## Br4O4ScV3 in Fmm2
r2SCAN+D3(BJ)-ATM results
largest spin moment on one atom: 1.654 μB
energy of mixing from ScOBr and VOBr in the Pmmn structure: 5.790 meV/atom

## Al2As4Bi3In5 in R3m
r2SCAN results
formation energy: -0.21 eV per atom

## InOSr3 in Pm-3m
HSEsol results
density of states within about 0.2 eV of the Fermi level: 0.434 states/eV per atom

## BaGaPtSr in R3m, 2 GPa
r2SCAN results
volume: 33.4 Å³ per atom

## Pt2CdB in P-3m1
r2SCAN results
remark: doubtful: it relaxed to a cell whose proportions differ from the given one's by over 8%
resistivity times mean free path, ρλ (along c): 11.88 10⁻¹⁶ Ω m²

## MoV in P4/nmm
r2SCAN results
volume: 14.4 Å³ per atom

## Ga3In3S3SeTe2 in P31m
rVV10 results
hole mass (harmonic mean over directions): 0.295 m_e
shear modulus (Hill average): 14.07 GPa
Young's modulus (Hill average): 36.19 GPa
highest zone-centre vibration of the computed cell: 255.7 cm⁻¹
energy of mixing from InGaSSe and InGaSTe in the P3m1 structure: 0.051 meV/atom
Poisson's ratio (Hill average): 0.286

## ordered Ga0.4Al0.2In0.4As in R3m
HSE06 results
calculated band gap: 0.81 eV

## B2Ga2InSb5 in R3m
PET-MAD-S 1.6 (machine-learned potential) results
elastic constant C44: 33.44 GPa
Poisson's ratio (Hill average): 0.250
Vickers hardness (empirical estimate): 5.214 GPa
longitudinal speed of sound in a polycrystal: 4.226 km/s
transverse speed of sound in a polycrystal: 2.439 km/s
elastic Debye temperature: 274.6 K

## ordered Sr0.5Ba0.5 in Pm-3m
r2SCAN results
volume: 60.9 Å³ per atom

## LuCoPO in P4/nmm, -1.5% biaxial strain in the (001) plane
rMS-RPBEl results
calculated band gap: 0.00 eV

## RbScCdBr6 in P312
N12-SX results
calculated smallest direct gap: 4.199 eV

## Y6AlSnC2 in Fm-3m
WC results
formation energy: -0.63 eV per atom

## CaPbS4Sr2 in P2/m
LDA results
calculated band gap: 2.04 eV

## Zr2InN in R-3m, on the lattice of Ti2InN
r2SCAN results
resistivity at 300 K: 14.5 μΩ cm

## MnTe4Ti in P-3m1
rVV10 results
formation energy: -0.41 eV per atom

## In4Sc3Y in I4/mmm
r2SCAN results
remark: without LO-TO splitting
highest zone-center phonon frequency: 236 cm⁻¹

## InTaTe4 in P2/c
MS-B86bl results
volume: 31.2 Å³ per atom

## CsTlIn2Cl4 in P2/m
TASK results
remark: doubtful
hole mass (harmonic mean over directions): 1.718 m_e

## AlCo2Ti2 in Immm
EAM (force field) results
remark: doubtful: it relaxed to a cell whose proportions differ from the given one's by over 8%; without LO-TO splitting
highest zone-center phonon frequency: 333 cm⁻¹

## PbSiSn in P3m1
HSE06 results
calculated band gap: 0.00 eV

## MgSe2Sn4Te3 in R3m
PBEsol results
density: 6.142 g/cm³
mean distance to the nearest neighbour: 2.987 Å
lattice constant a: 4.303 Å
lattice constant c: 52.60 Å
mean distance from the Sn site to its 6 nearest neighbours: 3.077 Å

## As2CrCu3 in P-4m2
PET-OMat-S (machine-learned potential) results
elastic constant C44: 24.02 GPa
Poisson's ratio (Hill average): 0.348

## ordered Zn0.5Hg0.5Se0.5Te0.5 in P3m1
r2SCAN results
calculated band gap: 0.00 eV